trigonal Ag1 La10 Pb6 Zn1 [P-31m] by LDA (remark: doubtful: it includes the strain energy of another functional's geometry) -> formation energy -0.50 eV per atom
tetragonal Fe1 Mn2 Ni2 Pt1(1 1 0) surface [P4mm], film thickness 3.8 Å by HSE06 (remark: doubtful: the run may have ended in a false, metastable or unconverged electronic or spin state) -> work function 4.31 eV
trigonal Ga6 Hf10 N1 [P-31m] by PBEsol -> bulk modulus 137 GPa
2H-niobium diselenide, bromine-on-selenium substitution (BrSe), substitution level 1/16 by r2SCAN+D3(BJ)-ATM (remark: doubtful: the cells may differ in a second way, such as a distortion that only some of them made, so their differences needn't come from the stated change) -> density of states within about 0.4 eV of the Fermi level 0.565 states/eV per atom